Computed values

Ca19Ag8N7 (Fm-3m); r2SCAN; average atomic basin volume of calcium from Bader analysis: 15.4 Å³; average atomic basin volume of silver from Bader analysis: 40.8 Å³; average atomic basin volume of nitrogen from Bader analysis: 19.8 Å³
NaTlMnBr$_{4}$ (P2$_{1}$/m); r²SCAN+U+rVV10; average atomic basin volume of sodium from Bader analysis: 10.4 Å³; average atomic basin volume of thallium from Bader analysis: 32.1 Å³; average atomic basin volume of manganese from Bader analysis: 14.2 Å³; average atomic basin volume of bromine from Bader analysis: 39.9 Å³
Zr$_{2}$AlAs (Amm2); r2SCAN; average atomic basin volume of zirconium from Bader analysis: 16.8 Å³; average atomic basin volume of aluminum from Bader analysis: 16.5 Å³; average atomic basin volume of arsenic from Bader analysis: 25.4 Å³
KNa2Tl3F6 (C2/m); r2SCAN; average atomic basin volume of potassium from Bader analysis: 19.0 Å³; average atomic basin volume of sodium from Bader analysis: 8.4 Å³; average atomic basin volume of thallium from Bader analysis: 27.0 Å³; average atomic basin volume of fluorine from Bader analysis: 16.2 Å³
Sr2Rh4Sn3Bi (P-4m2); r2SCAN; average atomic basin volume of strontium from Bader analysis: 19.1 Å³; average atomic basin volume of rhodium from Bader analysis: 23.8 Å³; average atomic basin volume of tin from Bader analysis: 22.7 Å³; average atomic basin volume of bismuth from Bader analysis: 25.4 Å³
Mn2FeCoP2 (Pmc21); r2SCAN; average atomic basin volume of manganese from Bader analysis: 10.1 Å³; average atomic basin volume of iron from Bader analysis: 10.3 Å³; average atomic basin volume of cobalt from Bader analysis: 10.5 Å³; average atomic basin volume of phosphorus from Bader analysis: 14.5 Å³
C$_{7}$H$_{7}$BrN$_{2}$S (P$\bar{1}$); r²SCAN+rVV10; average atomic basin volume of carbon from Bader analysis: 10.1 Å³; average atomic basin volume of hydrogen from Bader analysis: 5.1 Å³; average atomic basin volume of nitrogen from Bader analysis: 14.9 Å³; average atomic basin volume of sulfur from Bader analysis: 32.5 Å³; average atomic basin volume of bromine from Bader analysis: 36.9 Å³
KGaI$_{4}$ (P2$_{1}$/c); r²SCAN+rVV10; average atomic basin volume of potassium from Bader analysis: 23.3 Å³; average atomic basin volume of gallium from Bader analysis: 15.0 Å³; average atomic basin volume of iodine from Bader analysis: 52.4 Å³
Rb3LiCr2Br9 (P-3m1); r²SCAN+U+rVV10; average atomic basin volume of rubidium from Bader analysis: 28.1 Å³; average atomic basin volume of lithium from Bader analysis: 3.8 Å³; average atomic basin volume of chromium from Bader analysis: 11.0 Å³; average atomic basin volume of bromine from Bader analysis: 35.3 Å³
CaRhAs (P-62m); r2SCAN; average atomic basin volume of calcium from Bader analysis: 12.4 Å³; average atomic basin volume of rhodium from Bader analysis: 20.1 Å³; average atomic basin volume of arsenic from Bader analysis: 22.8 Å³
Ca$_{2}$(Cl$_{2}$)(SO$_{4}$)$_{2}$ (C2/m); r2SCAN; average atomic basin volume of calcium from Bader analysis: 12.8 Å³; average atomic basin volume of sulfur from Bader analysis: 3.4 Å³; average atomic basin volume of chlorine from Bader analysis: 27.8 Å³; average atomic basin volume of oxygen from Bader analysis: 16.4 Å³
Ba$_{3}$Lu$_{4}$O$_{9}$ (R32); r2SCAN; average atomic basin volume of barium from Bader analysis: 24.9 Å³; average atomic basin volume of lutetium from Bader analysis: 12.1 Å³; average atomic basin volume of oxygen from Bader analysis: 15.1 Å³